Ba2RhAu in Amm2 was studied in r2SCAN meta-GGA, where its shear modulus G equals 13.6 GPa, its elastic modulus (E) equals 35.5 GPa, its ν equals 0.31, its density equals 7.73 g/cm^3, its bulk modulus (K) equals 30.7 GPa and its A^U equals 0.38.
CuBe2 in Fd-3m was studied in r2SCAN meta-GGA, where its shear modulus G equals 141 GPa, its elastic modulus (E) equals 320 GPa, its ν equals 0.13, its density equals 5.11 g/cm^3, its bulk modulus (K) equals 146 GPa and its A^U equals 0.01.
Sr2RhZn3 in Pmm2 was studied in r2SCAN meta-GGA, where its shear modulus G equals 21.7 GPa, its elastic modulus (E) equals 56.4 GPa, its ν equals 0.30, its density equals 5.44 g/cm^3, its bulk modulus (K) equals 45.2 GPa and its A^U equals 0.18.
Hf3ZrN4 in Pm-3m was studied in r2SCAN meta-GGA, where its shear modulus G equals 165 GPa, its elastic modulus (E) equals 413 GPa, its ν equals 0.25, its density equals 12.1 g/cm^3, its bulk modulus (K) equals 278 GPa and its A^U equals 0.50.